- PF3 adsorbed on Rh(111): detailed balance with unit sticking on rev-vdW-DF2 (remark: this method missed its lab check on binding energies) common logarithm of the desorption rate coefficient k_des in s⁻¹ at 200 °C -1.8, common logarithm of the desorption rate coefficient k_des in s⁻¹ at 300 °C 1.4, common logarithm of the desorption rate coefficient k_des in s⁻¹ at 400 °C 3.5
- free-standing (-111) slab of monoclinic (P21/c) HfO2 with 2 cation layers, 4 O replaced by 2 F apiece on each surface per 44 Å² cell: r²SCAN+rVV10 (remark: not checked against measurements; it may have no barrier to the lower form; only metastable) average bond length of surface F bonded to 1 cation 1.89 Å, ⟨q_Bader⟩ for surface F coordinated by 1 cation -0.65 e, mean bond length of surface fluorine with 2 cation neighbours 2.11 Å, average Bader charge on surface F atoms bonded to 2 cations -0.72 e, mean bond length of surface fluorine with 3 cation neighbours 2.19 Å, average Bader charge on surface F atoms bonded to 3 cations -0.76 e
- cubic diamond (C), substitutional Cl dopant, charge +1, spin 1, about C2v symmetry, nucleus: Cl with 4 C at 1.69 to 2.03 Å, part of the defect, 2.03 Å from the atom with the most spin: HSE06 hybrid DFT (remark: the isotropic part lacks core polarization; in a test radical the isotropic part was over 25% off the all-electron value) smallest-magnitude principal component of A(³⁵Cl) 250 MHz, ³⁵Cl HFC tensor principal component (intermediate in magnitude) 270 MHz, largest-magnitude principal value of the ³⁵Cl hyperfine tensor 286 MHz
- bare Ir(111), surface Ir atom (bonded to 9 Ir, and to 2 C of the adsorbate; 0.1 Å above the adsorbate-free surface's top heavy atom) beside intact adsorbed C2H2, coverage 0.98 per nm²: r²SCAN ΔSCF on r²SCAN+rVV10 geometries Ir 4f7/2 binding energy (referenced to the Fermi level, calibrated to one measured line) 60.63 eV, Ir 4f7/2 binding energy shift relative to the substrate peak -0.18 eV, Ir 4f7/2 BE shift from the substrate line (initial-state part only) -0.29 eV, core-hole screening contribution to the Ir 4f7/2 BE shift relative to the substrate signal 0.11 eV
- L12 VIr3: RPBE + Boltzmann transport (remark: the same calculation in r2SCAN missed its lab check) ρ_ph(295 K) 12.6 μΩ-cm, ρ_ph(373 K) 16.3 μΩ-cm, ρ_ph(673 K) 30.8 μΩ-cm
- H–Al pair (neutral atoms, isolated), lowest electronic state found, classical scattering, repulsive part of the potential, vs. center-of-mass energy: scalar-relativistic r²SCAN (remark: not checked against measurements) σ_MT(E = 100 eV) 0.642 Å², σ_MT(E = 300 eV) 0.226 Å², σ_MT(E = 1000 eV) 0.0631 Å²
- hydroxyl-covered (0001) face of alpha-Al2O3 bearing 15.3 bridged OH groups per square nanometre, surface O atom (bonded to 2 Al, and to C of the adsorbate; accepting an H bond from O; level with the adsorbate-free surface's top heavy atom) beside reacted CH2 (turned into CH3 (with H from the slab, on O)), adsorption density 0.73 nm⁻²: r²SCAN+rVV10 (remark: other products may be lower) distance from O to its nearest bonded Al neighbour 1.83 Å, longest O–Al bond 1.94 Å, interatomic distance of the O-C bond (substrate to adsorbate) 1.41 Å, H···acceptor distance of the hydrogen bond accepted from O 2.12 Å
- rutile SnO2 (P42/mnm), Al substituting for Sn: HSE06 hybrid DFT (remark: a charge may not be stable; not checked against measurements) PL band width W(300 K) for electron capture by the 0 state 0.68 eV
- an O vacancy in amorphous In-Ga-Zn oxide (In:Ga:Zn = 10:1:1), 177-atom sample no. 1, Fermi level at the conduction band minimum, against ½O2: HSE06 (relaxed in HSE06) (remark: a learned potential made the glass; not checked against measurements) formation energy of the most stable site plus percolation barrier for migration, charge +2 2.89 eV
- otherwise H-covered 4H-SiC(000-1), reaction SiHCl(g) → SiHCl* (addition to dangling bonds; the Si atom bridges the two sites) at two neighbouring top atoms (bare C and bare C), 0.98 nm² cell: rev-vdW-DF2//r²SCAN+rVV10 (remark: r2SCAN+rVV10 missed its lab check on barriers; a spin crossing wasn't calculated; the saddle may be that of another motion) transition-state energy relative to the adsorbed state 0.07 eV, TS energy vs. separated reactants -2.89 eV, backward reaction barrier 1.78 eV
- PF3 adlayer on the Si-terminated Mo3Si(110) surface, 1.35 nm² surface supercell: r²SCAN+rVV10//rev-vdW-DF2 (remark: not checked against measurements) integral adsorption energy per adsorbate at 0.7 nm⁻² (negative if bound) -1.68 eV, integral adsorption energy per adsorbate at 1.5 nm⁻² (negative if bound) -1.68 eV, integral adsorption energy per adsorbate at 2.2 nm⁻² (negative if bound) -1.68 eV, integral adsorption energy per adsorbate at 3.0 nm⁻² (negative if bound) -1.66 eV, integral adsorption energy per adsorbate at 3.7 nm⁻² (negative if bound) -1.62 eV, integral adsorption energy per adsorbate at 4.4 nm⁻² (negative if bound) -1.57 eV
- a 6-atom Ag cluster on bare TaC(100), unreacted with the surface: r²SCAN+rVV10 (remark: this method missed its lab check) energy of the heaped or upright form less the flat-lying form 0.01 eV
- amorphous SiO2 with 4.1 OH groups/nm², N atom (in C10H31N5Ta; bonded to H, 2 C and Ta) of reacted Ta(NMe2)5 (turned into C10H31N5Ta (with H from the slab, on O)), adsorption density 0.69 nm⁻²: r²SCAN ΔSCF on r²SCAN+rVV10 geometries (remark: not checked against measurements; one small patch, and a learned potential made the glass; the surface is metastable, as it has a lower form; other products may be lower) core-level N 1s binding-energy shift (relative to N bonded to 2 C and Ta in gaseous Ta(NMe2)5, the mean over its unlike such atoms) 2.08 eV, initial-state part of the N 1s shift (relative to N bonded to 2 C and Ta in gaseous Ta(NMe2)5, the mean over its unlike such atoms) 2.07 eV, final-state (screening) part of the N 1s shift (relative to N bonded to 2 C and Ta in gaseous Ta(NMe2)5, the mean over its unlike such atoms) 0.01 eV
- gas-phase SiHClBr fragmenting into SiHBr and atomic chlorine: B2GP-PLYP-D3(BJ)//ωB97X-D3(BJ) (remark: not checked against measurements) bond dissociation energy (BDE) at 0 K 3.35 eV
- the gas-phase dissociative electron attachment e⁻ + SbFBr → SbF⁻ + Br: r²SCAN-D4//ωB97X-D3(BJ) (remark: not checked against measurements) thermochemical reaction threshold ΔE(0 K) 1.66 eV
- a-InGaZnO4 (cooling rate 270 K/ps), O atom (bonded to 1 In, 1 Ga and 1 Zn; 2.50 Å from the defect) at interstitial H (charge -1; as H on metal; nearest metals Ga at 1.7 Å, In at 2.3 Å, Ga at 2.5 Å, Ga at 2.6 Å and Zn at 3.1 Å): r2SCAN meta-GGA (remark: such values missed their lab check; a learned potential made the glass; usually not the lowest form at this charge) NQCC C_Q for ¹⁷O 5.64 MHz, quadrupolar asymmetry parameter η_Q 0.16
- dissociation of adsorbed HF into F* and H* on Mo(110) at a F precoverage of 10.7 nm⁻², 1.12 nm² surface supercell: rev-vdW-DF2 (remark: this method missed its lab check on clean surfaces' barriers; the layer has a lower arrangement that the search missed; the layer rearranges into a higher form than its reference, and a lower one may exist; any barrier to entering the layer is left out) E_TS relative to the gas-phase reactant -0.04 eV
- single Bi atom on freestanding monolayer 1H-MoS2 with an O_S substitutional defect in the upper face, relaxed adsorption configuration, approached from below: r²SCAN+rVV10 atoms-in-molecules (AIM) charge on Bi 0.15 e, atomic moment of bismuth by Hirshfeld analysis 2.58 μ_B, net magnetic moment (spin) 3 μ_B, shortest Bi–S distance d_min 3.46 Å
- gas-phase dissociation GeMeI3 → GeMeI2 + I: ωB97M-V//ωB97X-D3(BJ) (remark: not checked against measurements) bond dissociation energy (BDE) at 0 K 2.52 eV
- the gas-phase ion-pair formation e⁻ + Sb(OMe)3 → Sb(OMe)2⁺ + OCH3⁻ + e⁻: CCSD(T)//ωB97X-D3(BJ) (remark: not checked against measurements) thermochemical reaction threshold ΔE(0 K) 8.77 eV
- ZnS (P63mc), inversion domain boundary of Holt's type on (10-10), after sliding sideways from the ideal structure: r2SCAN meta-GGA normal displacement across the fault (positive for expansion) 0.276 Å
- H_i in a-In-Ga-Zn-O (In:Ga:Zn = 1:1:2), 162-atom supercell, sample 5: HSE06 (relaxed in HSE06) + transition-state theory with r²SCAN prefactors (remark: a learned potential made the glass; the activation energy is too high, to judge by measurements) log D (base 10, D in cm²/s) for the +1 charge state at 100 °C -18.9, log D (base 10, D in cm²/s) for the +1 charge state at 200 °C -15.2, log D (base 10, D in cm²/s) for the +1 charge state at 300 °C -12.8, log D (base 10, D in cm²/s) for the +1 charge state at 400 °C -11.1
- Si(100)-(2×1):H with one H per dimer atom, butanethiol adsorbed, 1.18 nm² surface unit cell: transition-state theory on ωB97M-V//r²SCAN+rVV10 (remark: not checked against measurements) base-10 logarithm of the rate constant for desorption of the intact molecule in s⁻¹ at 150 °C 12.3
- zircon-type HfSiO4, interstitial Sn (Sn_i) diffusion, path: the lowest for long-range travel along one line, charge +4: HSE06 hybrid DFT (remark: not checked against measurements) migration energy ΔE_m 1.27 eV
- the aqueous cleavage of the Si-O bond of Si(OH)F2-OSiH3 (a cluster model of SiO2) by HF2⁻ with NH4⁺, 3 further explicit waters, etchant at 1 mol/L, its parts already together, associative path: LC-ωPBE-D3(BJ)/SMD//B3LYP-D4 (remark: this method missed its lab check) Gibbs energy change ΔG for forming the prereaction complex from the separated reactants at 25 °C 20.1 kJ/mol, relative Gibbs energy of TS1 (Si-F formation, 25 °C, separated reactants taken as zero) 28.9 kJ/mol, ΔG for forming the first intermediate, an adduct, from the separate reactants at 25 °C -3.1 kJ/mol, ΔG(isolated reactants → TS2) at 25 °C (Si-F formation and 3 H transfers in TS2) 40.5 kJ/mol, ΔG of the second intermediate vs. separated reactants (adduct, 25 °C) -15.8 kJ/mol, Gibbs free energy change for forming the third intermediate (adduct) from the isolated reactants at 25 °C 17.3 kJ/mol
- bare Ru(0001), RuO4 adsorbed on a full inhibitor layer of butylphosphonic acid (bound by BuPO3H2 → PC4H10O3* + ½ H2; 5.7 per nm²), less one molecule per cell,, 1.57 nm² cell, gas at 10 Pa: transition-state theory on rev-vdW-DF2//r²SCAN+rVV10 (remark: not checked against measurements; it binds more strongly between the inhibitors; the adsorbed precursor is ionized, so this holds only at about one per cell; the reference layer relaxed to a lower form; with estimated vibrations) log10 of the equilibrium fractional coverage of the molecular (non-dissociated) precursor state at 250 °C, ignoring its reactions -0.2
- gas-phase dissociative electron attachment e⁻ + SnMe3(dmp) → SnMe2(dmp) + CH3⁻, dmp: 3-dimethylaminopropyl: B2GP-PLYP-D3(BJ)//ωB97X-D3(BJ) (remark: not checked against measurements) thermochemical reaction threshold ΔE(0 K) 2.90 eV
- dissociative (e,2e) reaction of gas-phase COI2 leading to neutral CI2 and the O⁺ ion: PBE0-D3(BJ)//ωB97X-D3(BJ) (remark: not checked against measurements) thermochemical reaction threshold ΔE(0 K) 21.22 eV
- NaCu4Sb2 (R-3m), geometry optimized at the r²SCAN level: r2SCAN meta-GGA mean Fermi velocity v_F 8.35 ×10⁵ m/s
- a-InGaO (In:Ga = 3:1), In atom (bonded to 6 O; 2.36 Å from the defect) at an O vacancy (charge +2; the missing O was bonded to 4 In and 1 Ga; nearest metals Ga at 2.2 Å, In at 2.2 Å, In at 2.4 Å, In at 2.5 Å and In at 2.6 Å): LAK on r²SCAN geometries (remark: such values missed their lab check, which had only other elements; a learned potential made the glass; includes a lasting rearrangement of the glass) ¹¹⁵In quadrupole coupling C_Q (eQV_zz/h) 110 MHz
- adlayer of SiF on Si-terminated TiSi2(111) in the C54 phase, 1.36 nm² surface supercell: optB88-vdW//rev-vdW-DF2 (remark: not checked against measurements; at best metastable in rev-vdW-DF2) Ē_f per adsorbate (θ = 5.9 nm⁻², zero of energy: HF(g), SiH4(g), H2(g)) -1.43 eV
- the Σ27 (552)[1-10] symmetric tilt grain boundary in bcc Ta: r2SCAN meta-GGA (remark: not checked against measurements; may depend on the cell's size) W_sep referenced to bulk-cut surfaces after relaxation 4.31 J/m²